rev-vdW-DF2 run on adsorbed acetylacetonato complex Zn(C₂H₅)(acac) on Ni(111), acac: acetylacetonate (remark: some starts fell apart, so it may be short-lived) finished: shortest bond from adsorbate Zn to surface Ni = 2.46 Å, shortest bond from adsorbate C to surface Ni = 2.00 Å, shortest bond from adsorbate O to surface Ni = 1.99 Å, Zn-C bond length within the adsorbate = 1.98 Å, longest C-C bond length within the adsorbate = 1.52 Å, longest C-O bond length within the adsorbate = 1.37 Å